Compound & Symmetry & Case & Functional & Result \\
\hline
BN & F-43m & interstitial Ar & r2SCAN & Q_Bader(Ar), q = +2 0.36 e; Q_Bader(Ar), q = +1 0.02 e; Q_Bader(Ar), q = 0 -0.23 e; Q_Bader(Ar), q = -2 -0.27 e \\
Ga7AlAs8 & F-43m, No. 216 & Ar(i), atomically ordered alloy & r2SCAN & Q_Bader(Ar), q = 0 -0.19 e \\
FeSi-type ruthenium monosilicide & - & Ar(i) & r2SCAN & Q_Bader(Ar), q = +2 -0.27 e; Q_Bader(Ar), q = +1 -0.27 e \\